A neutral Ca vacancy in tetragonal Ca2AgGa6Sn (P-4m2) (pure-element reservoirs, 30-atom supercell) was studied in PET-MAD-S 1.6 (machine-learned potential), where its formation energy equals 2.31 eV. A substitutional Cr impurity at the Mn site in triclinic MnBiVO5 (P1) (on 1 of 4 sublattice sites) was studied in GGA-PBEsol, where its substitution energy equals -0.07 eV. Within PET-OMAD-S (machine-learned potential), orthorhombic Ba2Y2TeSe3H2 (Fmmm) is found to have a transverse speed of sound in a polycrystal of 2.491 km/s and an elastic Debye temperature of 274.0 K. A 2D form of rhombohedral Mn3PtS8 (R-3m) (2 layers thick) was studied in r2SCAN+rVV10, where its magnetic moment equals 0.75 μB/atom.